Simulation summary

| Formula | Space group | Theory | Result |
|---|---|---|---|
| Ba4 Pt1 Zn3 | Pmm2, no. 25 | DFT-r2SCAN | 44 component of the elastic stiffness tensor in Voigt notation 11.7 GPa; 55 component of the elastic stiffness tensor in Voigt notation 9.5 GPa; 66 component of the elastic stiffness tensor in Voigt notation 3.1 GPa |
| MgPtAl2 | Cmcm | DFT-r2SCAN | 11 component of the elastic stiffness tensor in Voigt notation 165 GPa; 12 component of the elastic stiffness tensor in Voigt notation 65.4 GPa; 13 component of the elastic stiffness tensor in Voigt notation 97.9 GPa; 22 component of the elastic stiffness tensor in Voigt notation 177 GPa; 23 component of the elastic stiffness tensor in Voigt notation 66.1 GPa; 33 component of the elastic stiffness tensor in Voigt notation 151 GPa |
| Au1 Hf2 Sb3 | P-4m2, no. 115 | DFT-r2SCAN | 11 component of the elastic stiffness tensor in Voigt notation 159 GPa; 12 component of the elastic stiffness tensor in Voigt notation 89.3 GPa; 13 component of the elastic stiffness tensor in Voigt notation 72.2 GPa; 33 component of the elastic stiffness tensor in Voigt notation 175 GPa; 44 component of the elastic stiffness tensor in Voigt notation 30.5 GPa; 66 component of the elastic stiffness tensor in Voigt notation 94.2 GPa |
| P3 Rh1 Si3 | P1, no. 1 | DFT-r2SCAN | 11 component of the elastic stiffness tensor in Voigt notation 222 GPa; 12 component of the elastic stiffness tensor in Voigt notation 89.0 GPa; 13 component of the elastic stiffness tensor in Voigt notation 84.0 GPa; 22 component of the elastic stiffness tensor in Voigt notation 225 GPa; 23 component of the elastic stiffness tensor in Voigt notation 78.5 GPa; 33 component of the elastic stiffness tensor in Voigt notation 236 GPa |
| Fe1 Mg1 O3 | R-3, no. 148 | r²SCAN+U | 11 component of the elastic stiffness tensor in Voigt notation 310 GPa; 12 component of the elastic stiffness tensor in Voigt notation 132 GPa; 13 component of the elastic stiffness tensor in Voigt notation 91.1 GPa; 33 component of the elastic stiffness tensor in Voigt notation 258 GPa; 44 component of the elastic stiffness tensor in Voigt notation 79.5 GPa; 14 component of the elastic stiffness tensor in Voigt notation 9.6 GPa |
| Co2 Mn3 S8 | C2/m, no. 12 | DFT-r2SCAN | 44 component of the elastic stiffness tensor in Voigt notation 18.1 GPa; 55 component of the elastic stiffness tensor in Voigt notation 20.3 GPa; 66 component of the elastic stiffness tensor in Voigt notation 58.8 GPa; 15 component of the elastic stiffness tensor in Voigt notation 1.0 GPa; 25 component of the elastic stiffness tensor in Voigt notation 3.9 GPa; 35 component of the elastic stiffness tensor in Voigt notation 2.5 GPa |
| Ta6Ni16Si7 G phase | - | DFT-r2SCAN | 11 component of the elastic stiffness tensor in Voigt notation 426 GPa; 12 component of the elastic stiffness tensor in Voigt notation 161 GPa; 44 component of the elastic stiffness tensor in Voigt notation 130 GPa |
| Al2 Hf1 Sc1 | Cmmm, no. 65 | DFT-r2SCAN | 44 component of the elastic stiffness tensor in Voigt notation 92.7 GPa; 55 component of the elastic stiffness tensor in Voigt notation 60.4 GPa; 66 component of the elastic stiffness tensor in Voigt notation 101 GPa |
| CaBe(PO4)F | P21/c | DFT-r2SCAN | 11 component of the elastic stiffness tensor in Voigt notation 129 GPa; 12 component of the elastic stiffness tensor in Voigt notation 56.1 GPa; 13 component of the elastic stiffness tensor in Voigt notation 51.1 GPa; 22 component of the elastic stiffness tensor in Voigt notation 192 GPa; 23 component of the elastic stiffness tensor in Voigt notation 69.2 GPa; 33 component of the elastic stiffness tensor in Voigt notation 218 GPa |
| V6CoRu | Pm-3 | DFT-r2SCAN | 11 component of the elastic stiffness tensor in Voigt notation 426 GPa; 12 component of the elastic stiffness tensor in Voigt notation 136 GPa; 44 component of the elastic stiffness tensor in Voigt notation 86.1 GPa |
| TiS | Pnma | DFT-r2SCAN | 11 component of the elastic stiffness tensor in Voigt notation 234 GPa; 12 component of the elastic stiffness tensor in Voigt notation 99.8 GPa; 13 component of the elastic stiffness tensor in Voigt notation 124 GPa; 22 component of the elastic stiffness tensor in Voigt notation 218 GPa; 23 component of the elastic stiffness tensor in Voigt notation 66.0 GPa; 33 component of the elastic stiffness tensor in Voigt notation 180 GPa |
| Ag9 Ge2 N1 O11 | P1, no. 1 | DFT-r2SCAN | 11 component of the elastic stiffness tensor in Voigt notation 104 GPa; 12 component of the elastic stiffness tensor in Voigt notation 70.5 GPa; 13 component of the elastic stiffness tensor in Voigt notation 77.4 GPa; 22 component of the elastic stiffness tensor in Voigt notation 78.7 GPa; 23 component of the elastic stiffness tensor in Voigt notation 70.4 GPa; 33 component of the elastic stiffness tensor in Voigt notation 120 GPa |
| Y6SbP3S2 | C2/m | DFT-r2SCAN | 46 component of the elastic stiffness tensor in Voigt notation -7.7 GPa |
| SF6 (sulphur hexafluoride) | C2/m, no. 12 | r²SCAN+rVV10 | 44 component of the elastic stiffness tensor in Voigt notation 7.8 GPa; 55 component of the elastic stiffness tensor in Voigt notation 4.7 GPa; 66 component of the elastic stiffness tensor in Voigt notation 6.2 GPa; 15 component of the elastic stiffness tensor in Voigt notation 2.1 GPa; 25 component of the elastic stiffness tensor in Voigt notation -1.9 GPa; 35 component of the elastic stiffness tensor in Voigt notation -0.2 GPa |
| Bi1 Ga1 O6 Pt1 | P-31c, no. 163 | DFT-r2SCAN | 11 component of the elastic stiffness tensor in Voigt notation 285 GPa; 12 component of the elastic stiffness tensor in Voigt notation 113 GPa; 13 component of the elastic stiffness tensor in Voigt notation 107 GPa; 33 component of the elastic stiffness tensor in Voigt notation 174 GPa; 44 component of the elastic stiffness tensor in Voigt notation 108 GPa; 15 component of the elastic stiffness tensor in Voigt notation 4.3 GPa |
| La2 Ni3 Ru1 Sn4 | P-4m2, no. 115 | DFT-r2SCAN | 11 component of the elastic stiffness tensor in Voigt notation 167 GPa; 12 component of the elastic stiffness tensor in Voigt notation 60.5 GPa; 13 component of the elastic stiffness tensor in Voigt notation 91.1 GPa; 33 component of the elastic stiffness tensor in Voigt notation 144 GPa; 44 component of the elastic stiffness tensor in Voigt notation 47.0 GPa; 66 component of the elastic stiffness tensor in Voigt notation 48.3 GPa |
| P1 Sc4 Se2 Si1 | P2/m, no. 10 | DFT-r2SCAN | 44 component of the elastic stiffness tensor in Voigt notation 70.2 GPa; 55 component of the elastic stiffness tensor in Voigt notation 69.7 GPa; 66 component of the elastic stiffness tensor in Voigt notation 59.3 GPa; 15 component of the elastic stiffness tensor in Voigt notation -15.4 GPa; 25 component of the elastic stiffness tensor in Voigt notation 15.6 GPa; 35 component of the elastic stiffness tensor in Voigt notation 0.2 GPa |
| Ca1 La4 Se5 | I4/m, no. 87 | r²SCAN+rVV10 | 11 component of the elastic stiffness tensor in Voigt notation 153 GPa; 12 component of the elastic stiffness tensor in Voigt notation 39.7 GPa; 13 component of the elastic stiffness tensor in Voigt notation 18.9 GPa; 33 component of the elastic stiffness tensor in Voigt notation 179 GPa; 44 component of the elastic stiffness tensor in Voigt notation 20.6 GPa; 66 component of the elastic stiffness tensor in Voigt notation 40.2 GPa |
| PtGaF6 | P-1 | DFT-r2SCAN | 11 component of the elastic stiffness tensor in Voigt notation 81.6 GPa; 12 component of the elastic stiffness tensor in Voigt notation 6.0 GPa; 13 component of the elastic stiffness tensor in Voigt notation 38.7 GPa; 22 component of the elastic stiffness tensor in Voigt notation 71.9 GPa; 23 component of the elastic stiffness tensor in Voigt notation 38.6 GPa; 33 component of the elastic stiffness tensor in Voigt notation 92.9 GPa |
| Al1 N1 Ta3 | Cmcm, no. 63 | DFT-r2SCAN | 44 component of the elastic stiffness tensor in Voigt notation 85.8 GPa; 55 component of the elastic stiffness tensor in Voigt notation 118 GPa; 66 component of the elastic stiffness tensor in Voigt notation 176 GPa |
| CaPd2Si | Pnma | DFT-r2SCAN | 44 component of the elastic stiffness tensor in Voigt notation 33.0 GPa; 55 component of the elastic stiffness tensor in Voigt notation 54.0 GPa; 66 component of the elastic stiffness tensor in Voigt notation 41.9 GPa |
| As6 Ba2 Cu7 O24 | P-1, no. 2 | DFT-r2SCAN | 24 component of the elastic stiffness tensor in Voigt notation 15.3 GPa; 25 component of the elastic stiffness tensor in Voigt notation 4.8 GPa; 26 component of the elastic stiffness tensor in Voigt notation 0.6 GPa; 34 component of the elastic stiffness tensor in Voigt notation 3.8 GPa; 35 component of the elastic stiffness tensor in Voigt notation 1.3 GPa; 36 component of the elastic stiffness tensor in Voigt notation -3.7 GPa |
| Ir1 La2 Zn2 | C2/m, no. 12 | DFT-r2SCAN | 11 component of the elastic stiffness tensor in Voigt notation 78.2 GPa; 12 component of the elastic stiffness tensor in Voigt notation 50.7 GPa; 13 component of the elastic stiffness tensor in Voigt notation 42.6 GPa; 22 component of the elastic stiffness tensor in Voigt notation 97.0 GPa; 23 component of the elastic stiffness tensor in Voigt notation 53.2 GPa; 33 component of the elastic stiffness tensor in Voigt notation 85.7 GPa |
| Ni1 Se4 Te1 | C2/m, no. 12 | r²SCAN+rVV10 | 44 component of the elastic stiffness tensor in Voigt notation 22.1 GPa; 55 component of the elastic stiffness tensor in Voigt notation 9.3 GPa; 66 component of the elastic stiffness tensor in Voigt notation 5.8 GPa; 15 component of the elastic stiffness tensor in Voigt notation 0.9 GPa; 25 component of the elastic stiffness tensor in Voigt notation -1.6 GPa; 35 component of the elastic stiffness tensor in Voigt notation -5.6 GPa |
| Mn3P | Cmcm | DFT-r2SCAN | 11 component of the elastic stiffness tensor in Voigt notation 209 GPa; 12 component of the elastic stiffness tensor in Voigt notation 28.6 GPa; 13 component of the elastic stiffness tensor in Voigt notation 83.1 GPa; 22 component of the elastic stiffness tensor in Voigt notation 224 GPa; 23 component of the elastic stiffness tensor in Voigt notation 30.6 GPa; 33 component of the elastic stiffness tensor in Voigt notation 209 GPa |
| YSeF (yttrium selenide fluoride) | Cmcm, no. 63 | DFT-r2SCAN | 44 component of the elastic stiffness tensor in Voigt notation 33.2 GPa; 55 component of the elastic stiffness tensor in Voigt notation 24.1 GPa; 66 component of the elastic stiffness tensor in Voigt notation 5.8 GPa |
| MnRhZn4 | Immm | DFT-r2SCAN | 11 component of the elastic stiffness tensor in Voigt notation 247 GPa; 12 component of the elastic stiffness tensor in Voigt notation 64.6 GPa; 13 component of the elastic stiffness tensor in Voigt notation 96.8 GPa; 22 component of the elastic stiffness tensor in Voigt notation 272 GPa; 23 component of the elastic stiffness tensor in Voigt notation 52.2 GPa; 33 component of the elastic stiffness tensor in Voigt notation 245 GPa |
| In7 Ir2 La1 | I4/mmm, no. 139 | DFT-r2SCAN | 11 component of the elastic stiffness tensor in Voigt notation 142 GPa; 12 component of the elastic stiffness tensor in Voigt notation 50.1 GPa; 13 component of the elastic stiffness tensor in Voigt notation 60.0 GPa; 33 component of the elastic stiffness tensor in Voigt notation 124 GPa; 44 component of the elastic stiffness tensor in Voigt notation 35.7 GPa; 66 component of the elastic stiffness tensor in Voigt notation 40.2 GPa |
| GdRu2Si2 | I4/mmm | DFT-r2SCAN | 11 component of the elastic stiffness tensor in Voigt notation 281 GPa; 12 component of the elastic stiffness tensor in Voigt notation 124 GPa; 13 component of the elastic stiffness tensor in Voigt notation 94.8 GPa; 33 component of the elastic stiffness tensor in Voigt notation 224 GPa; 44 component of the elastic stiffness tensor in Voigt notation 79.9 GPa; 66 component of the elastic stiffness tensor in Voigt notation 125 GPa |
| B4 Nb2 Ta1 | Immm, no. 71 | DFT-r2SCAN | 11 component of the elastic stiffness tensor in Voigt notation 579 GPa; 12 component of the elastic stiffness tensor in Voigt notation 171 GPa; 13 component of the elastic stiffness tensor in Voigt notation 140 GPa; 22 component of the elastic stiffness tensor in Voigt notation 508 GPa; 23 component of the elastic stiffness tensor in Voigt notation 172 GPa; 33 component of the elastic stiffness tensor in Voigt notation 569 GPa |
| Sr3NiC4 | C2/m | DFT-r2SCAN | 11 component of the elastic stiffness tensor in Voigt notation 146 GPa; 12 component of the elastic stiffness tensor in Voigt notation 14.4 GPa; 13 component of the elastic stiffness tensor in Voigt notation 53.9 GPa; 22 component of the elastic stiffness tensor in Voigt notation 98.2 GPa; 23 component of the elastic stiffness tensor in Voigt notation 33.4 GPa; 33 component of the elastic stiffness tensor in Voigt notation 87.0 GPa |
| Cs2 I6 Pd1 | I4/mmm, no. 139 | r²SCAN+rVV10 | 11 component of the elastic stiffness tensor in Voigt notation 20.3 GPa; 12 component of the elastic stiffness tensor in Voigt notation 20.2 GPa; 13 component of the elastic stiffness tensor in Voigt notation 5.0 GPa; 33 component of the elastic stiffness tensor in Voigt notation 38.9 GPa; 44 component of the elastic stiffness tensor in Voigt notation 2.4 GPa; 66 component of the elastic stiffness tensor in Voigt notation 17.6 GPa |